Relaxed structures from a DFT study of the reaction N-Ta(NMe2)4* + N2H4 → N-Ta(NMe2)3(NHNH2)* + HNMe2 (co-reactant's ligand exchange; following N-H* + Ta(NMe2)5 → N-Ta(NMe2)4* + HNMe2; the grafted Ta is bonded to one NH of the surface) on β-Si3N4(0001) with 6.0 NH2 and 6.0 NH per nm²

They can include metastable forms, forms that only their symmetry keeps from distorting, and reference structures, such as a clean host or a free molecule. Many lattices were held, and may come from another functional. Learned potentials proposed many of the starting structures, and made any amorphous part.

A slab (6 C, 65 H, 74 N, 45 Si and 1 Ta atoms), relaxed in r2SCAN+rVV10 with the first 60 atoms held:
191
Lattice="13.1581 0 0 -6.5791 11.3953 0 0 0 27.5" pbc="T T F"
H 10.907 0.976 6
H 6.859 1.361 6
H 1.971 1.461 6
H 4.328 4.775 6
H 0.28 5.159 6
H 8.55 5.26 6
H -2.251 8.573 6
H 6.859 8.958 6
H 1.971 9.058 6
H 4.546 1.866 6.36
H -0.657 2.727 6.36
H 9.268 3.005 6.359
H -2.033 5.664 6.36
H 5.922 6.525 6.36
H 2.69 6.803 6.359
H 4.546 9.463 6.36
H -0.657 10.323 6.36
H -3.89 10.602 6.359
N 8.772 0 7.197
Si 10.487 0.212 7.197
Si 7.731 1.378 7.197
Si 1.52 2.207 7.197
N -0.203 2.392 7.197
N 4.609 2.426 7.197
N 8.752 2.779 7.197
N 2.193 3.798 7.197
Si 3.908 4.011 7.197
Si 1.152 5.177 7.197
Si 8.099 6.006 7.197
N -1.97 6.225 7.197
N 6.376 6.19 7.197
N 2.173 6.577 7.197
N -4.386 7.597 7.197
Si -2.672 7.809 7.197
Si 7.731 8.975 7.197
Si 1.52 9.804 7.197
N -0.203 9.989 7.197
N 4.609 10.023 7.197
N -4.406 10.375 7.197
N 4.386 0 8.649
N 10.985 1.02 8.649
N 1.97 1.372 8.649
N 6.782 1.406 8.649
Si 5.059 1.591 8.649
Si -1.152 2.42 8.649
Si 9.251 3.586 8.649
N -2.193 3.798 8.649
N 4.406 4.818 8.649
N 0.203 5.205 8.649
N 8.549 5.171 8.649
Si -1.52 5.39 8.649
Si 5.427 6.218 8.649
Si 2.672 7.384 8.649
N 4.386 7.597 8.649
N -2.173 8.617 8.649
N 1.97 8.969 8.649
N 6.782 9.003 8.649
Si 5.059 9.188 8.649
Si -1.152 10.017 8.649
Si -3.908 11.183 8.649
Si 10.493 0.199 10.104
Si 7.74 1.389 10.103
Si 1.505 2.211 10.099
N -0.219 2.388 10.093
N 4.621 2.417 10.094
N 8.764 2.789 10.092
N 2.193 3.801 10.128
Si 3.914 3.999 10.1
Si 1.161 5.193 10.099
Si 8.085 6.005 10.101
N -1.963 6.21 10.093
N 6.36 6.191 10.094
N 2.179 6.598 10.101
N -4.387 7.596 10.13
Si -2.665 7.795 10.099
Si 7.738 8.987 10.099
Si 1.505 9.8 10.117
N -0.219 9.988 10.091
N 4.612 10.004 10.097
N -4.402 10.39 10.092
N 2.193 11.391 10.137
N -2.167 8.599 11.55
Si -1.178 10.016 11.539
Si -3.912 11.206 11.547
N 4.38 0.013 11.628
N 10.996 0.988 11.562
N 1.953 1.381 11.551
N 6.803 1.431 11.558
Si 5.084 1.594 11.555
Si -1.161 2.398 11.556
Si 9.254 3.599 11.552
N -2.186 3.793 11.64
N 4.412 4.801 11.554
N 0.22 5.226 11.551
N 8.53 5.17 11.554
Si -1.501 5.38 11.551
Si 5.415 6.205 11.554
Si 2.658 7.405 11.569
N 4.38 7.591 11.649
N 1.925 8.971 11.599
N 6.793 9.017 11.553
Si 5.071 9.176 11.555
N -0.145 2.431 12.928
N 4.576 2.456 12.941
N 8.777 2.72 12.934
N -2.02 6.242 12.929
N 6.422 6.221 12.936
N 4.541 10.027 12.938
N -0.193 10.073 12.919
N -4.392 10.324 12.927
Si 10.476 0.216 13.033
Si 7.734 1.37 13.025
Si 1.546 2.214 13.013
Si 3.908 4.023 13.017
Si 1.147 5.155 13.01
Si 8.117 6.006 13.015
N 2.178 6.529 12.965
Si -2.68 7.816 13.008
Si 7.736 8.964 13.004
Si 1.485 9.823 13.065
N 2.205 3.802 13.173
N -4.385 7.595 13.172
N 2.19 11.39 13.196
H 4.166 1.823 13.629
H 9.542 2.66 13.609
H -0.483 3.112 13.611
H -2.45 5.61 13.607
H 2.968 6.415 13.607
H 6.087 6.903 13.617
H -3.632 10.272 13.607
H -0.543 10.767 13.578
H 4.219 9.397 13.668
H 1.671 7.952 14.342
N 10.973 1.098 14.416
N 6.76 1.324 14.435
N 2.111 1.38 14.419
N 4.336 4.942 14.42
N 0.131 5.053 14.398
N 8.679 5.17 14.419
N -2.23 8.708 14.41
N 6.745 8.92 14.418
H 1.796 0.427 14.545
H 11.955 1.335 14.456
H 8.38 4.211 14.539
H -0.55 5.792 14.515
H -1.246 8.913 14.532
H 6.093 2.055 14.631
H 5.317 5.143 14.566
N 1.741 8.958 14.56
H 6.116 9.701 14.557
H 10.634 0.729 15.304
H 7.185 0.914 15.26
H 2.028 1.912 15.277
H 3.885 4.641 15.275
H 0.646 4.904 15.255
H 8.621 5.694 15.282
H -2.638 8.383 15.277
H 7.269 8.722 15.262
H -1.064 10.848 15.599
H 3.968 7.762 15.691
H -0.557 7.139 16.272
H 9.151 1.583 16.38
H 5.332 8.594 16.451
Ta 1.587 9.275 16.524
C 4.349 8.149 16.64
C -1.205 10.691 16.667
H -2.257 10.407 16.825
N 9.408 0.755 16.92
N 1.699 11.271 16.966
H 0.085 5.689 17.077
H 5.506 0.28 17.164
C -0.038 6.778 17.161
N 3.454 9.141 17.21
N -0.317 9.681 17.197
H 4.502 7.29 17.314
N 1.254 7.425 17.329
H 7.501 0.321 17.449
H 9.63 1.082 17.859
H -0.698 6.952 18.028
H 2.207 5.721 18.146
H 4.941 10.313 18.133
C 1.957 6.762 18.41
C 4.033 9.745 18.387
C -0.552 9.557 18.624
H 2.876 7.284 18.665
H -1.597 9.281 18.835
H 3.321 10.422 18.862
H 0.101 8.802 19.07
H 4.322 8.982 19.129
H -0.366 10.513 19.149
H 1.333 6.711 19.32

A slab (6 C, 65 H, 74 N, 45 Si and 1 Ta atoms), relaxed in r2SCAN+rVV10 with the first 60 atoms held:
191
Lattice="13.1581 0 0 -6.5791 11.3953 0 0 0 27.5" pbc="T T F"
H 10.907 0.976 6
H 6.859 1.361 6
H 1.971 1.461 6
H 4.328 4.775 6
H 0.28 5.159 6
H 8.55 5.26 6
H -2.251 8.573 6
H 6.859 8.958 6
H 1.971 9.058 6
H 4.546 1.866 6.36
H -0.657 2.727 6.36
H 9.268 3.005 6.359
H -2.033 5.664 6.36
H 5.922 6.525 6.36
H 2.69 6.803 6.359
H 4.546 9.463 6.36
H -0.657 10.323 6.36
H -3.89 10.602 6.359
N 8.772 0 7.197
Si 10.487 0.212 7.197
Si 7.731 1.378 7.197
Si 1.52 2.207 7.197
N -0.203 2.392 7.197
N 4.609 2.426 7.197
N 8.752 2.779 7.197
N 2.193 3.798 7.197
Si 3.908 4.011 7.197
Si 1.152 5.177 7.197
Si 8.099 6.006 7.197
N -1.97 6.225 7.197
N 6.376 6.19 7.197
N 2.173 6.577 7.197
N -4.386 7.597 7.197
Si -2.672 7.809 7.197
Si 7.731 8.975 7.197
Si 1.52 9.804 7.197
N -0.203 9.989 7.197
N 4.609 10.023 7.197
N -4.406 10.375 7.197
N 4.386 0 8.649
N 10.985 1.02 8.649
N 1.97 1.372 8.649
N 6.782 1.406 8.649
Si 5.059 1.591 8.649
Si -1.152 2.42 8.649
Si 9.251 3.586 8.649
N -2.193 3.798 8.649
N 4.406 4.818 8.649
N 0.203 5.205 8.649
N 8.549 5.171 8.649
Si -1.52 5.39 8.649
Si 5.427 6.218 8.649
Si 2.672 7.384 8.649
N 4.386 7.597 8.649
N -2.173 8.617 8.649
N 1.97 8.969 8.649
N 6.782 9.003 8.649
Si 5.059 9.188 8.649
Si -1.152 10.017 8.649
Si -3.908 11.183 8.649
Si 10.491 0.2 10.097
Si 7.739 1.389 10.1
Si 1.507 2.207 10.101
N -0.217 2.394 10.092
N 4.614 2.412 10.094
N 8.762 2.79 10.093
N 2.191 3.799 10.131
Si 3.912 3.998 10.1
Si 1.157 5.189 10.101
Si 8.085 6.009 10.1
N -1.962 6.213 10.095
N 6.359 6.191 10.095
N 2.18 6.592 10.099
N -4.385 7.599 10.127
Si -2.664 7.799 10.101
Si 7.737 8.987 10.1
Si 1.507 9.801 10.108
N -0.217 9.987 10.095
N 4.612 10.007 10.096
N -4.399 10.388 10.094
N 2.192 11.392 10.129
N 10.99 1.008 11.542
N 8.531 5.174 11.549
N 6.787 9.012 11.55
N 1.96 1.373 11.552
N 6.793 1.425 11.551
Si 5.075 1.585 11.554
Si -1.161 2.409 11.552
Si 9.248 3.604 11.552
N -2.191 3.801 11.648
N 4.407 4.8 11.554
N 0.214 5.222 11.556
Si -1.507 5.39 11.56
Si 5.415 6.205 11.557
Si 2.662 7.397 11.564
N -2.164 8.602 11.554
N 1.95 8.971 11.572
Si 5.069 9.185 11.56
Si -1.155 10.005 11.56
Si -3.909 11.193 11.556
N -2.19 11.392 11.65
N 4.381 7.595 11.66
N -0.155 2.404 12.931
N 4.571 2.447 12.941
N 8.747 2.743 12.937
N 6.416 6.203 12.941
N -2.016 6.256 12.947
N -0.148 10.031 12.948
N 4.562 10.063 12.94
N -4.41 10.317 12.934
Si 10.476 0.245 13.006
Si 7.725 1.379 13.01
Si 1.538 2.199 13.015
Si 3.901 4.015 13.012
Si 1.137 5.142 13.017
Si 8.111 5.999 13.013
N 2.175 6.514 12.961
Si -2.696 7.83 13.012
Si 7.722 8.952 13.007
Si 1.553 9.827 13.04
N 8.774 0.021 13.154
N 2.197 3.79 13.175
N 8.762 7.586 13.153
H 4.143 1.814 13.62
H 9.51 2.681 13.615
H -0.488 3.088 13.614
H -2.476 5.623 13.606
H 2.975 6.385 13.59
H 6.087 6.892 13.62
H 4.166 9.444 13.647
H -3.653 10.245 13.619
H -0.472 10.754 13.596
H 1.974 7.984 14.245
N 10.876 1.17 14.404
N 6.74 1.29 14.428
N 2.107 1.371 14.422
N 4.33 4.93 14.416
N 0.115 5.007 14.402
N 8.689 5.184 14.421
N -2.287 8.768 14.397
N 6.721 8.874 14.414
H -1.32 9.07 14.414
H 1.809 0.412 14.549
H -0.62 5.686 14.545
N 2.069 8.988 14.467
H 6.073 9.638 14.541
H 11.853 1.363 14.582
H 6.066 2.028 14.581
H 8.391 4.232 14.582
H 5.311 5.138 14.552
H -0.083 7.64 15.064
H 10.405 0.807 15.224
H 7.258 1.074 15.272
H 2.034 1.9 15.281
H 3.896 4.603 15.27
H 0.587 4.776 15.265
H 8.677 5.735 15.269
H -2.487 8.307 15.281
H 7.238 8.692 15.266
N 0.183 7.924 16
H -1.019 10.517 16
H 5.189 10.809 16.176
H 4.658 9.119 16.279
H 1.902 6.148 16.396
Ta 1.733 9.171 16.446
C 4.606 10.093 16.776
N -0.83 7.452 16.9
N 3.226 10.526 16.931
C -0.852 10.765 17.048
H 5.667 0.466 17.142
H 3.506 5.922 17.125
H 10.448 1.138 17.182
C 2.497 6.328 17.291
H -0.522 6.559 17.291
N 0.43 10.271 17.513
C 9.767 0.397 17.631
H 8.759 0.816 17.62
N 2.563 7.752 17.574
H -1.683 10.345 17.637
H -0.821 8.098 17.688
H 5.116 10.004 17.75
H 2.06 5.776 18.139
H 10.087 0.294 18.684
H 4.371 7.57 18.66
C 3.354 7.977 18.771
C 0.613 10.548 18.924
H 3.438 9.04 18.994
H 7.131 0.23 19.145
H 1.584 10.191 19.275
H -0.167 10.052 19.524
H 2.894 7.475 19.635

A slab (6 C, 65 H, 74 N, 45 Si and 1 Ta atoms), relaxed in r2SCAN+rVV10 with the first 60 atoms held:
191
Lattice="13.1581 0 0 -6.5791 11.3953 0 0 0 27.5" pbc="T T F"
H 10.907 0.976 6
H 6.859 1.361 6
H 1.971 1.461 6
H 4.328 4.775 6
H 0.28 5.159 6
H 8.55 5.26 6
H -2.251 8.573 6
H 6.859 8.958 6
H 1.971 9.058 6
H 4.546 1.866 6.36
H -0.657 2.727 6.36
H 9.268 3.005 6.359
H -2.033 5.664 6.36
H 5.922 6.525 6.36
H 2.69 6.803 6.359
H 4.546 9.463 6.36
H -0.657 10.323 6.36
H -3.89 10.602 6.359
N 8.772 0 7.197
Si 10.487 0.212 7.197
Si 7.731 1.378 7.197
Si 1.52 2.207 7.197
N -0.203 2.392 7.197
N 4.609 2.426 7.197
N 8.752 2.779 7.197
N 2.193 3.798 7.197
Si 3.908 4.011 7.197
Si 1.152 5.177 7.197
Si 8.099 6.006 7.197
N -1.97 6.225 7.197
N 6.376 6.19 7.197
N 2.173 6.577 7.197
N -4.386 7.597 7.197
Si -2.672 7.809 7.197
Si 7.731 8.975 7.197
Si 1.52 9.804 7.197
N -0.203 9.989 7.197
N 4.609 10.023 7.197
N -4.406 10.375 7.197
N 4.386 0 8.649
N 10.985 1.02 8.649
N 1.97 1.372 8.649
N 6.782 1.406 8.649
Si 5.059 1.591 8.649
Si -1.152 2.42 8.649
Si 9.251 3.586 8.649
N -2.193 3.798 8.649
N 4.406 4.818 8.649
N 0.203 5.205 8.649
N 8.549 5.171 8.649
Si -1.52 5.39 8.649
Si 5.427 6.218 8.649
Si 2.672 7.384 8.649
N 4.386 7.597 8.649
N -2.173 8.617 8.649
N 1.97 8.969 8.649
N 6.782 9.003 8.649
Si 5.059 9.188 8.649
Si -1.152 10.017 8.649
Si -3.908 11.183 8.649
Si 10.494 0.199 10.104
Si 7.74 1.388 10.099
Si 1.505 2.208 10.1
N -0.219 2.389 10.092
N 4.616 2.415 10.091
N 8.763 2.789 10.092
N 2.193 3.8 10.131
Si 3.913 3.999 10.099
Si 1.16 5.192 10.099
Si 8.086 6.006 10.101
N -1.963 6.211 10.093
N 6.361 6.192 10.093
N 2.182 6.594 10.099
N -4.387 7.597 10.135
Si -2.665 7.797 10.101
Si 7.736 8.987 10.102
Si 1.506 9.8 10.115
N -0.218 9.987 10.093
N 4.615 10.006 10.098
N -4.402 10.389 10.093
N 2.194 11.392 10.138
N 6.793 1.423 11.546
Si 5.075 1.586 11.548
N 0.218 5.224 11.549
Si -1.169 10.01 11.548
N 4.381 0.002 11.634
N 10.997 0.993 11.561
N 1.952 1.376 11.552
Si -1.162 2.404 11.555
Si 9.249 3.599 11.553
N -2.191 3.795 11.644
N 4.413 4.802 11.552
N 8.532 5.172 11.554
Si -1.504 5.383 11.553
Si 5.418 6.208 11.554
Si 2.664 7.401 11.565
N -2.167 8.6 11.554
N 1.936 8.969 11.587
N 6.793 9.019 11.557
Si 5.072 9.183 11.56
Si -3.913 11.2 11.551
N 4.384 7.596 11.653
N -0.146 2.435 12.927
N 4.555 2.446 12.926
N 8.756 2.72 12.931
N -2.02 6.248 12.931
N 6.428 6.227 12.931
N 4.547 10.043 12.944
N -0.177 10.051 12.93
N -4.398 10.321 12.935
Si 10.478 0.231 13.034
Si 7.714 1.368 13.012
Si 1.544 2.211 13.014
Si 3.905 4.02 13.011
Si 1.143 5.153 13.009
Si 8.121 6.007 13.016
N 2.183 6.516 12.954
Si -2.677 7.822 13.016
Si 7.73 8.96 13.013
Si 1.507 9.801 13.065
N 2.2 3.801 13.183
N -4.382 7.597 13.181
N 2.188 11.393 13.186
H 4.142 1.813 13.613
H 9.52 2.661 13.607
H -0.477 3.137 13.593
H -2.431 5.615 13.617
H 2.964 6.418 13.608
H 6.09 6.907 13.614
H -3.638 10.274 13.615
H -0.526 10.738 13.599
H 4.195 9.409 13.658
H 1.708 7.928 14.295
N 10.953 1.141 14.407
N 6.706 1.313 14.404
N 2.102 1.376 14.422
N 4.375 4.92 14.407
N 0.112 5.058 14.388
N 8.678 5.171 14.42
N -2.225 8.716 14.425
N 6.73 8.899 14.424
H 1.785 0.423 14.544
H 11.919 1.432 14.46
H 8.386 4.211 14.546
H 5.363 5.122 14.501
H -0.524 5.828 14.546
H -1.238 8.911 14.54
N 1.847 8.921 14.526
H 6.046 2.06 14.559
H 6.093 9.673 14.562
H 0.602 4.814 15.237
H 2.326 11.381 15.175
H 7.138 0.962 15.251
H 10.524 1.049 15.322
H 2.01 1.906 15.279
H 3.982 4.579 15.275
H 8.621 5.697 15.282
H -2.629 8.365 15.284
H 7.246 8.704 15.272
H -0.734 10.791 16.026
N 2.134 11.09 16.132
H 2.212 5.334 16.319
H 4.551 10.302 16.277
Ta 1.759 9.134 16.537
H 3.402 6.597 16.64
H 5.415 8.87 16.882
N 9.205 0.697 17.028
H -0.076 5.64 16.956
C 2.462 6.167 16.996
N 1.406 7.158 17.019
C -0.873 10.574 17.086
C 4.71 9.67 17.153
H -1.883 10.154 17.206
H 8.447 1.333 17.279
H -0.652 7.245 17.429
C 0.185 6.552 17.512
H 5.731 0.134 17.638
N 3.451 9.11 17.618
N 0.133 9.655 17.577
H 9.463 0.216 17.888
H 5.188 10.278 17.937
H 2.631 5.725 17.993
H 0.287 6.249 18.569
H 4.432 7.603 18.743
C 3.657 8.378 18.853
C -0.082 9.332 18.972
H -1.07 8.876 19.138
H 2.738 7.889 19.179
H 0.674 8.632 19.334
H -0.034 10.239 19.595
H 3.991 9.057 19.652

A slab (6 C, 65 H, 74 N, 45 Si and 1 Ta atoms), relaxed in r2SCAN+rVV10 with the first 60 atoms held:
191
Lattice="13.1581 0 0 -6.5791 11.3953 0 0 0 27.5" pbc="T T F"
H 10.907 0.976 6
H 6.859 1.361 6
H 1.971 1.461 6
H 4.328 4.775 6
H 0.28 5.159 6
H 8.55 5.26 6
H -2.251 8.573 6
H 6.859 8.958 6
H 1.971 9.058 6
H 4.546 1.866 6.36
H -0.657 2.727 6.36
H 9.268 3.005 6.359
H -2.033 5.664 6.36
H 5.922 6.525 6.36
H 2.69 6.803 6.359
H 4.546 9.463 6.36
H -0.657 10.323 6.36
H -3.89 10.602 6.359
N 8.772 0 7.197
Si 10.487 0.212 7.197
Si 7.731 1.378 7.197
Si 1.52 2.207 7.197
N -0.203 2.392 7.197
N 4.609 2.426 7.197
N 8.752 2.779 7.197
N 2.193 3.798 7.197
Si 3.908 4.011 7.197
Si 1.152 5.177 7.197
Si 8.099 6.006 7.197
N -1.97 6.225 7.197
N 6.376 6.19 7.197
N 2.173 6.577 7.197
N -4.386 7.597 7.197
Si -2.672 7.809 7.197
Si 7.731 8.975 7.197
Si 1.52 9.804 7.197
N -0.203 9.989 7.197
N 4.609 10.023 7.197
N -4.406 10.375 7.197
N 4.386 0 8.649
N 10.985 1.02 8.649
N 1.97 1.372 8.649
N 6.782 1.406 8.649
Si 5.059 1.591 8.649
Si -1.152 2.42 8.649
Si 9.251 3.586 8.649
N -2.193 3.798 8.649
N 4.406 4.818 8.649
N 0.203 5.205 8.649
N 8.549 5.171 8.649
Si -1.52 5.39 8.649
Si 5.427 6.218 8.649
Si 2.672 7.384 8.649
N 4.386 7.597 8.649
N -2.173 8.617 8.649
N 1.97 8.969 8.649
N 6.782 9.003 8.649
Si 5.059 9.188 8.649
Si -1.152 10.017 8.649
Si -3.908 11.183 8.649
Si 10.49 0.199 10.095
Si 7.74 1.387 10.101
Si 1.507 2.21 10.099
N -0.216 2.396 10.089
N 4.614 2.412 10.091
N 8.763 2.789 10.092
N 2.19 3.803 10.133
Si 3.911 3.996 10.099
Si 1.158 5.196 10.105
Si 8.081 6.006 10.101
N -1.964 6.21 10.093
N 6.356 6.191 10.097
N 2.176 6.602 10.105
N 8.77 7.596 10.128
Si -2.666 7.795 10.095
Si 7.736 8.987 10.098
Si 1.508 9.798 10.127
N -0.217 9.981 10.098
N 4.609 10.006 10.092
N -4.401 10.388 10.091
N 2.193 11.391 10.132
N 10.997 1.004 11.539
Si 5.08 1.578 11.546
Si -1.161 2.41 11.546
N -2.169 8.592 11.549
N 6.783 9.018 11.547
Si -3.907 11.199 11.548
N 1.954 1.376 11.551
N 6.798 1.428 11.551
Si 9.246 3.599 11.553
N -2.193 3.798 11.64
N 4.406 4.796 11.555
N 0.216 5.23 11.562
N 8.517 5.167 11.553
Si -1.506 5.383 11.554
Si 5.403 6.205 11.553
Si 2.652 7.412 11.576
N 1.935 8.981 11.615
Si 5.064 9.18 11.551
Si -1.159 9.997 11.559
N -2.189 11.388 11.637
N 4.375 7.594 11.653
N -0.149 2.439 12.922
N 4.552 2.433 12.921
N 8.755 2.738 12.941
N -2.04 6.238 12.933
N 6.398 6.211 12.942
N 4.541 10.046 12.927
N -4.4 10.317 12.922
Si 10.469 0.236 12.996
Si 7.721 1.38 13.023
Si 1.541 2.211 13.011
Si 3.899 4.002 13.008
Si 1.142 5.164 13.027
Si 8.091 5.992 13.013
N 2.178 6.529 12.967
Si -2.721 7.803 12.986
Si 7.723 8.963 12.997
N -0.173 10.032 12.961
Si 1.527 9.827 13.116
N 8.77 0.024 13.166
N 2.194 3.802 13.187
N 8.739 7.581 13.153
H 4.155 1.799 13.614
H 9.51 2.677 13.626
H -0.486 3.125 13.601
H -2.467 5.602 13.608
H 2.961 6.427 13.613
H 6.072 6.903 13.618
H 4.129 9.42 13.617
H -3.639 10.243 13.6
H -0.513 10.756 13.597
N 10.971 1.122 14.384
N 6.731 1.305 14.421
H 11.96 1.349 14.392
N 2.097 1.37 14.416
N 4.379 4.858 14.428
N 0.126 5.086 14.423
N 8.654 5.176 14.429
N -2.298 8.737 14.36
N 6.737 8.944 14.417
H -1.329 9.024 14.351
H 1.795 0.411 14.533
H 5.369 5.048 14.523
H -0.543 5.836 14.541
H 1.907 8.1 14.547
H 6.12 9.741 14.514
H 6.066 2.033 14.628
H 8.365 4.216 14.563
N 1.978 9.117 14.638
H 4.159 7.07 15.133
H 10.722 0.598 15.217
H 7.111 0.831 15.234
H 2.022 1.895 15.277
H 3.992 4.482 15.284
H 0.617 4.892 15.286
H 8.574 5.714 15.282
H -2.57 8.355 15.257
H 7.266 8.789 15.268
H 4.589 8.713 15.609
H -0.343 9.219 15.767
H -1.29 10.722 15.887
C 4.308 7.731 15.995
C -0.596 10.053 16.417
H 2.512 5.858 16.454
H 5.173 7.351 16.564
Ta 2.322 9.607 16.672
H 9.209 1.287 16.831
N 3.135 7.817 16.839
N 0.622 10.731 16.804
N 3.789 10.92 17.04
H 5.892 11.101 17.019
H 10.931 1.559 17.059
C 2.689 6.532 17.307
H -1.127 9.648 17.297
C 10.09 0.922 17.363
H 6.297 1.133 17.415
H 5.29 9.491 17.472
C 5.1 10.559 17.561
C 6.888 0.305 17.837
H 1.761 6.636 17.868
H 3.44 6.063 17.959
H 7.781 0.722 18.298
H 9.945 1.057 18.447
N 1.647 9.14 18.543
H 5.183 10.826 18.625
H -0.307 11.258 18.64
H 0.78 9.528 18.9
N 2.337 8.404 19.557
H 1.696 7.753 20.006
H 2.643 9.053 20.279
